1. unsupported 6-cation-layer HfO2 (111) slab cleaved from the monoclinic P21/c phase, bare, doped with 2 N for O and 1 O vacancy per 49 Å² cell, dopants in the outermost cation layer: LDA on r²SCAN+rVV10 geometries (remark: the same calculation in r2SCAN+rVV10 missed its lab check) E_seg relative to the film center (negative favors segregation) -0.637 eV per N
2. Pd(111) (clean surface), ordered monolayer of the thiol C8H18S (R-SH → RS* + ½ H2, R = octyl): BEEF-vdW on rev-vdW-DF2 geometries (remark: not checked against measurements; r2SCAN+rVV10's magnetism here may be an artefact; a small difference, which magnifies errors) differential reaction energy per molecule from 3.81 to 4.36 molecules/nm² (negative = favorable) -0.8 eV, differential reaction energy per molecule from 4.36 to 5.09 molecules/nm² (negative = favorable) -0.2 eV
3. amorphous InGaZnO_x (In/Ga/Zn molar ratio 3/2/1), O atom (bonded to 1 In and 2 Ga at 1.83 to 2.11 Å), defect-free, quenched sample 8: r²SCAN with semicore states (remark: such values missed their lab check; a learned potential made the glass) electric quadrupole coupling constant C_Q of the O-17 nucleus 5.43 MHz
4. α-cristobalite SiO2(101) with a single-silanol density of 4.9 nm⁻², band of the O-H stretch of weakly hydrogen-bonded OH bonded to Mg and Si (one mode per cell) at the reacting site after the step Mg-O-H* + Hf(NMe2)4 → Mg-O-Hf(NMe2)3* + HNMe2 (earlier: MgCp2 binds at O-H and loses Cp as CpH, then H2O replaces the grafted group's Cp with OH, releasing CpH), 1.6 nm² cell: r²SCAN+rVV10 (remark: such values missed their lab check in r2SCAN+rVV10; the product may have lower forms) vibrational frequency in the harmonic approximation 3658 cm^-1, harmonic band position after H → D exchange 2664 cm^-1
5. the reaction TiCpCl3(g) + 7/4 Si2H6(g) → TiSi2(s) + CpH(g) + 3/2 SiCl2(g) + 19/4 H2(g): r²SCAN+rVV10//rev-vdW-DF2 (remark: this method missed its lab check, putting depositions too far uphill) electronic reaction energy ΔE_r 3.07 eV, Gibbs free energy of reaction at 200 °C and 1 bar partial pressure of each gas 0.35 eV, Gibbs free energy of reaction at 300 °C and 1 bar partial pressure of each gas -0.17 eV, Gibbs free energy of reaction at 400 °C and 1 bar partial pressure of each gas -0.68 eV
6. H at a subsurface interstitial site of Cu(110), 1.8 H atoms/nm², most stable site 2.15 to 4.3 Å deep: r²SCAN+rVV10 on rescaled rev-vdW-DF2 geometries absorption energy of H relative to ½ H2(g) (negative = exothermic) 0.45 eV
7. gallium zinc oxide (amorphous, 1 Ga per 1 Zn), O atom (neighbours Ga at 1.80 Å (which has 4 O), Zn at 1.88 Å (4 O), Zn at 2.03 Å (4 O)), defect-free, quenched sample 2, 1 eV broadening, energy scale calibrated to ZnO's measured peak: LAK with a full core hole on r²SCAN geometries (remark: such values missed their lab check; a learned potential made the glass) photon energy at which the O K-edge absorption cross section first reaches 0.25 Mb 532.03 eV, O K-edge XAS centroid (528–548 eV) 538.57 eV, position of the 1st of 3 absorption peaks at the O K edge 533.6 eV, O K-edge absorption peak energy (2nd of 3 peaks) 537.2 eV, hν at O K-edge XAS peak 3 of 3 544.9 eV
8. c-Si, V_Si–Bi_Si, charge -1, spin 1, about C3v symmetry, nucleus: Si with 4 Si at 2.36 to 2.37 Å, 2.36 Å from the atom with the most spin, mean of 6 alike: DD-PBE0 on HSE06 geometries (remark: the isotropic part lacks core polarization) ²⁹Si isotropic hyperfine coupling constant -4.74 MHz, anisotropic part b of the silicon-29 hyperfine interaction (where A∥ = a + 2b) -1.95 MHz
9. F at the Σ9 (221)[1-10] symmetric tilt grain boundary in fcc Ir, substituting for Ir, 4.51 solute atoms per nm²: r²SCAN + Landauer transport (remark: this method missed its lab check on pure metals' clean boundaries; the solute changed the boundary's structure; may not be converged) RA_doped − RA_clean 0.196 fΩ m², specific resistance 0.830 fΩ m², mean electron reflection probability 61.9 %, G/A (Landauer) 0.7452 ×10¹⁵ S/m²
10. Rh(111) (clean surface), ordered monolayer of the thiol C11H24OS (R-SH → RS* + ½ H2, R = 11-hydroxyundecyl), 4.6 molecules per nm², 2 per cell: optB88-vdW on rev-vdW-DF2 geometries (remark: not checked against measurements) per-molecule reaction energy ΔE_r (from the uncoated surface and gaseous reactant, ΔE_r < 0 favorable) -3.20 eV
11. layer of (001)-oriented m-HfO2 with an amorphous SiO2 underlayer, O atom (bonded to 2 Hf at 1.92 to 2.39 Å and 1 Y at 2.23 Å; bonded to the added Y; 0.8 Å into the monoclinic HfO2 from the interface) at Y on Hf's site (charge -1; 0.9 Å into the monoclinic HfO2 from the interface) in a stack: r²SCAN ΔSCF on HSE06 geometries (remark: atoms' shifts narrowly missed their lab check; one small model of the interface) O 1s core-level shift relative to the mean binding energy inside the defect-free monoclinic HfO2 -0.91 eV
12. α-PbO2-type TiO2 supercell of 16 formula units with 1 Ti replaced by Sc and another 1 by Sb, lowest arrangement found, stress-free: r²SCAN+rVV10 (remark: this method missed its lab check; these methods wrongly put other TiO2 phases below rutile; the α-PbO2-type cell's phonons weren't tested) energy relative to rutile -25.8 meV per formula unit
13. clean GaN(11-20), neutral Sn atom on Ga's site, 1.14 nm² cell: RPBE//r²SCAN+rVV10 (remark: r2SCAN+rVV10 missed its lab check; may include the trapping of the dopant's carrier) segregation energy E(top atomic layer) − E(atomic layer 5) -1.75 eV, segregation energy from the fifth to the second atomic layer (negative if favourable) -0.39 eV, segregation energy from the fifth to the third atomic layer (negative if favorable) -0.21 eV, layer-5-to-layer-4 segregation energy, negative if favored 0.05 eV
14. InAl7N8 (space group Cm), Mg_In defect, an ordered alloy: DD-RSH-CAM (remark: this method missed its lab check) (0/+) donor level above the valence band 0.62 eV, (0/+) donor level below the conduction band 4.59 eV
15. MgZnSe2 (space group P-4m2), Sn_Mg defect, an ordered alloy: HSE nearest-neighbour Sn–Se distance, charge state +2 2.53 Å, Sn displacement from the ideal lattice site, charge state +2 0.01 Å, nearest-neighbour Sn–Se distance, charge state 0 2.82 Å, Sn displacement from the ideal lattice site, charge state 0 0.02 Å
16. Ga vacancy near the interface between Al2SiO5 and GaN(0001), 1.5 Å into the GaN from interface 2, the N face, (000-1), of GaN against Al2SiO5, at a site bonded to 4 N: TASK (remark: one site in one model; not converged with the cell's size; the same calculation in HSE06 missed its lab check) disproportionation energy U_eff for 2 D^q → D^(q+1) + D^(q−1), q = -2 0.94 eV
17. clean (010) surface of β-Ga2O3, surface Ga atom (bonded to 5 O; 1.7 Å below the adsorbate-free surface's top heavy atom) beside reacted ZnEt2 (split into C2H5Zn (on Ga and O) and C2H5 (on Ga)), coverage 0.73 per nm²: HSE06 ΔSCF on r²SCAN+rVV10 geometries (remark: its lab check passed, but had no case like this; the surface is metastable, as it has a lower form; other products may be lower) XPS chemical shift of Ga 2p3/2 from the substrate component 0.45 eV
18. initially bare Al(100), then modified (added F: 25.1 per nm²), recoil ejection of F from the surface, kick along the outward normal to the F atom, which has 2 F-Al bonds to the surface and is outermost, 1.27 nm² cell at 0 K: PBEsol on r²SCAN geometries (remark: the same calculation in r2SCAN missed its lab check on differences between elements' cohesive energies) unrelaxed removal energy of neutral F (all atoms fixed) 8.03 eV
19. splitting of surface-bound AlI3 into surface-bound AlI2 and I on the Al/Ni-terminated (110) face of NiAl already carrying 8.5 CO adsorbates per square nanometer, 0.94 nm² cell: optB88-vdW//rev-vdW-DF2 (remark: the same calculation in rev-vdW-DF2 missed its lab check on clean surfaces' barriers) barrier height from the adsorbed reactant to the transition state 0.68 eV
20. surface reaction AlH(CH3)2(ads) → Al(CH3)2(ads) + H(ads) on Al/Co-terminated CoAl(110) with 17.6 Co adatoms per nm², 0.91 nm² cell: r²SCAN+rVV10//rev-vdW-DF2 (remark: the same calculation in rev-vdW-DF2 missed its lab check on clean surfaces' barriers; the energy of spin polarization is rev-vdW-DF2's; no saddle, as the path falls straight to the products; the slab's lower magnetic state isn't used; a reactant or product has no intact minimum; further bonds break past the saddle) E_a,app along the proposed path (gas-phase reactant as reference) -2.47 eV
21. the aqueous cleavage of the Si-N bond of Si(OH)3-NHSiF3 (a cluster model of silicon nitride) by OH⁻, 3 further explicit waters, etchant at 1 mol/L, associative path: r²SCAN-D4/SMD//B3LYP-D4 (remark: this method missed its lab check; ωB97M-V's Si-N barriers are far below those from measured etch rates) overall free-energy barrier ΔG‡ (25 °C, largest climb from the reactants or any earlier minimum) 63.4 kJ mol⁻¹, log₁₀(k_TST/s⁻¹) per bond (25 °C, [etchant] = 1 M) 1.7
22. Zn-for-S substitution in a freestanding 2H-phase WS2 monolayer: HSE (remark: such values missed their lab check) (0/+) donor level above the valence band 0.44 eV, (0/+) donor level below the conduction band 1.92 eV, defect level ε(+1/0) with respect to the vacuum level -5.68 eV, (-/0) acceptor level above the valence band 1.81 eV, (-/0) acceptor level below the conduction band 0.55 eV, defect level ε(0/-1) with respect to the vacuum level -4.30 eV
23. a bilayer of SnSSe (S-Sn-Se from the bottom) on SnSe2 sliding from AbC AcB to AbC BaC stacking, sites lettered from the bottom, anions in capitals, strained to a common lattice: LDA (remark: not checked against measurements) a-axis lattice constant 3.732 Å, Δ(V_vac,top − V_vac,bottom) -108.3 mV, switchable 2D polarisation (half the magnitude of the change in vertical dipole per unit area) 0.479 pC/m, interlayer sliding barrier, starting from the AbC BaC stacking 33.23 meV per unit cell, areal sliding energy barrier out of AbC BaC stacking 2.755 meV/Å^2, interlayer sliding barrier, starting from the AbC AcB stacking 23.95 meV per unit cell
24. Zn4SeS3 (space group P-43m), Br_Se defect, an ordered alloy: r²SCAN Bader charge of the Br atom in charge state +1 -0.56 e